Simulation summary

LAK on r²SCAN geometries run on amorphous phase of InGaZnO4 (3 K/ps quench), O atom (of a hydroxyl; neighbours Zn at 2.11 Å (which has 5 O), In at 2.24 Å (6 O), Zn at 2.48 Å (5 O); H at 0.988 Å; 0.99 Å from the defect) at interstitial H (charge -1; as a hydroxyl; nearest metals In at 2.5 Å, In at 2.5 Å, In at 2.7 Å, Zn at 2.8 Å and Zn at 2.8 Å) (remark: such values missed their lab check; a learned potential made the glass; it may ionize in a larger cell; metals trap two of the electrons, and in HSE06 such forms are almost never as stable as charge +1; includes a lasting rearrangement of the glass) finished: C_Q(¹⁷O) = -5.55 MHz, asymmetry ηQ of the quadrupole coupling tensor = 0.61
HSE06 on r²SCAN geometries run on amorphous In-Ga-Zn oxide (In:Ga:Zn = 1:2:1), O atom (bonded to 3 In and 1 Ga at 1.85 to 2.53 Å), defect-free, quenched sample 2 (remark: such values missed their lab check; a learned potential made the glass; the sign means little, as η is near 1) finished: C_Q(¹⁷O) = 4.01 MHz
r²SCAN run on a-In–Ga–Zn–O with cation ratio In:Ga:Zn = 1:4:1, O atom (bonded to 1 In, 2 Ga and 1 Zn; 3.16 Å from the defect) at an O vacancy (charge +2; the missing O was bonded to 2 In and 1 Ga; nearest metals Ga at 2.2 Å, In at 2.5 Å, In at 2.6 Å, Ga at 3.1 Å and In at 3.4 Å) (remark: such values missed their lab check; a learned potential made the glass; the sign means little, as η is near 1) finished: C_Q(¹⁷O) = -2.59 MHz, asymmetry ηQ of the quadrupole coupling tensor = 0.94
r²SCAN run on amorphous indium gallium oxide with an atomic In:Ga ratio of 1:1, O atom (bonded to 1 In and 2 Ga; 2.68 Å from the defect) at an O vacancy holding two H (charge 0; as two H on metals; the missing O was bonded to 1 In and 2 Ga; nearest metals Ga at 1.9 Å, Ga at 2.0 Å, In at 2.2 Å, In at 3.5 Å and Ga at 3.7 Å) (remark: such values missed their lab check; a learned potential made the glass) finished: C_Q(¹⁷O) = 4.31 MHz, asymmetry ηQ of the quadrupole coupling tensor = 0.46
r²SCAN run on amorphous In-Ga-Zn oxide (In:Ga:Zn = 3:2:1), O atom (bonded to 2 In and 1 Ga at 1.81 to 2.15 Å) (the lower in coupling of 2 such), defect-free, quenched sample 1 (remark: such values missed their lab check; a learned potential made the glass) finished: C_Q(¹⁷O) = 4.12 MHz, asymmetry ηQ of the quadrupole coupling tensor = 0.45
HSE06 on r²SCAN geometries run on a-In–Ga–Zn–O with cation ratio In:Ga:Zn = 1:3:2, O atom (bonded to 1 In and 2 Ga; 3.23 Å from the defect) at interstitial H (charge +1; as a hydroxyl; nearest metals Ga at 2.4 Å, Ga at 2.5 Å, Ga at 2.5 Å, Ga at 2.7 Å and In at 3.2 Å) (remark: such values missed their lab check; a learned potential made the glass) finished: C_Q(¹⁷O) = 5.98 MHz
r²SCAN run on a-In–Ga–Zn–O with cation ratio In:Ga:Zn = 2:1:1, O atom (bonded to 1 In, 1 Ga and 1 Zn; 2.72 Å from the defect) at interstitial H (charge +1; as a hydroxyl; nearest metals Zn at 2.5 Å, In at 2.6 Å, In at 2.7 Å, In at 2.9 Å and In at 3.2 Å) (remark: such values missed their lab check; a learned potential made the glass) finished: C_Q(¹⁷O) = 4.29 MHz, asymmetry ηQ of the quadrupole coupling tensor = 0.15